Crystal  Space group  Theory  Remark  Energy of mixing from WInO4 and WAlO4 in the P-3m1 structure [meV/atom]
W<sub>2</sub>AlInO<sub>8</sub>  P-3m1  r²SCANh  doubtful: it includes the strain energy of another functional's geometry  215.7